Calculated properties

HSE06 predicts that a regular N atom (as a self-trapping site) near the interface of SiO2 on Si3N4 (6.2 Å from interface 2 in a-Si₃N₄, coordinated by 3 Si) (remark: one site in one model; shallow levels aren't counted) has a stable charge across the gap of amorphous Si3N4 of 0.00 e.